At the r²SCAN level, a (11-20)-oriented BaHfP2 surface (R-3m, rhombohedral) (thickness t = 9.7 Å) shows a mean nearest-neighbour (NN) spacing of 2.722 Å, a height difference between the highest and lowest nuclei in the film of 8.647 Å and a shortest interatomic distance of 2.480 Å.